titanium monosulfide (P6₃/mmc), under uniaxial strain of -3.6% in the [11̄00] direction | PBEsol (remark: without LO-TO splitting) | top zone-centre optical mode: 367 cm⁻¹
LuCuO₂ (P6₃/mmc) | PBEsol+D3(BJ) (remark: doubtful: it includes the strain energy of another functional's geometry) | formation energy from the elements: -2.33 eV/atom
PdSnTe₄ (C2/m), fixed PdSnSe₄ cell | r2SCAN+D3(BJ) (remark: without LO-TO splitting) | top zone-centre optical mode: 217 cm⁻¹
TiO2 (Fd-3m) | PBEsol | highest zone-center phonon frequency of the computed cell: 995.1 cm⁻¹
AgCuCdSiS₄ (I4̄) | mBJ | electron effective mass: 0.28 m_0
ScNiC₂ (Amm2) | PBEsol | volume: 10.3 Å³/atom
In3Ga2P2Sb3 (C2) | PET-MAD-S 1.6 (machine-learned potential) (remark: without LO-TO splitting) | top zone-centre optical mode: 328 cm⁻¹
MgTaIr2 (Fm-3m) | r2SCAN | calculated density: 15.81 g/cc | mean distance to the closest neighbouring atom: 2.720 angstrom | lattice parameter a: 6.281 angstrom | mean bond length between the Ir site and its 8 nearest neighbours: 2.720 angstrom
Rh₄SiP (R3̄m) | HSE06 | stiffness matrix element C33: 300.3 GPa | stiffness matrix element C44: 131.2 GPa | Poisson's ratio (Hill): 0.367 | longitudinal wave velocity of the polycrystalline aggregate: 6.053 km s⁻¹ | polycrystalline shear wave velocity: 2.772 km s⁻¹ | elastic Debye temperature θ_D: 386.6 K
InAlPAs (R3m) | SevenNet-l3i5 (machine-learned potential) (remark: without LO-TO splitting) | top zone-centre optical mode: 410 cm⁻¹
Sn3S3Se2Te (R3) | PET-OMAD-S+D3(BJ) (machine-learned potential) (remark: doubtful: it relaxed to a cell whose proportions differ from the given one's by over 8%) | formation energy from the elements: -0.41 eV/atom
Nb2Mo (I4/mmm) | LDA (VWN) | calculated band gap: 0.00 eV